DFT results

DFT (r2SCAN) predicts that W in Pm-3n (A15 structure, in tension along [110], other stresses relaxed) has a distance between the W-W neighbours that the load stretches most (at 12.5% tensile strain) of 3.133 Å and a distance between the W-W neighbours that the load stretches most (at 15% tensile strain) of 3.187 Å.